Formula  Symmetry  Functional  Mean plasma frequency [eV]
BeTaB  #119  r2SCAN, from the Fermi surface  2.78
Mo8O15N  #1  r2SCAN, from the Fermi surface  2.42
LiAg2Sb  Cmcm  r2SCAN, from the Fermi surface  4.18
NaMg2Bi2  C2/m  r2SCAN+rVV10, from the Fermi surface  4.08
Ni15Sm6Sb10  #176  r2SCAN+rVV10, from the Fermi surface  2.12
Si6P  #62  r2SCAN, from the Fermi surface  3.97
Au3Sn  Pm-3m  r2SCAN, from the Fermi surface  7.28
Sr3Ag8TiNb3O13  P-1  r2SCAN+rVV10, from the Fermi surface  3.13